According to HSE06, Mo on N's site in free-standing monolayer h-BN (remark: depends on the cell's size; not checked against measurements) has a formation energy when neutral (from bcc Mo and N2 gas) of 9.94 eV.
At the HSE06 level, Si_W–V_Se complex in free-standing monolayer 2H-WSe2 (remark: not checked against measurements) shows a formation energy when neutral (from diamond-structure Si, bcc W and solid Se) of 5.15 eV.
At the rev-vdW-DF2 level, S_Se in a puckered GeSe single layer without substrate (remark: not checked against measurements) shows an E_form (neutral) w.r.t. α-S and solid Se of -0.15 eV.